DFT results

Formula & Space group & System & Functional & Remark & Magnetic moment [Bohr magnetons per atom] \\
\hline
Mn4GaAl5 & C2/m & (010) surface, 7.9 Å film & WC & - & 1.11 \\
hexagonal CrPd$_3$Cu$_3$(0001) slab & P6$_3$/m & 6.6 Å thick layer & DFT-r2SCAN & not the ground state & 0.60 \\
triclinic Mn$_2$TiSe$_4$ & P-1 & - & DFT-r2SCAN & - & 1.43 \\
monoclinic CoPt$_2$Ni$_4$(100) slab & C2/m & 8.4 Å thick layer & DFT-r2SCAN & - & 0.87 \\
Nb2CrMn3Ru6 & C2/m & - & DFT (LDA) & - & 1.01 \\
Ir$_2$RhAl$_8$ & - & film with its surfaces parallel to the (001) planes, ~11 Å thick, indexed on the ordered crystal's axes, outermost Al replaced by Ti & DFT-r2SCAN & - & 0.21 \\
tetragonal Co$_2$NiAg(100) slab & I4/mmm & 3.6 Å thick layer & DFT-PBEsol & - & 1.07 \\
tetragonal Cr$_2$Ni$_5$Rh & I4/mmm & - & DFT-PBEsol & - & 0.44 \\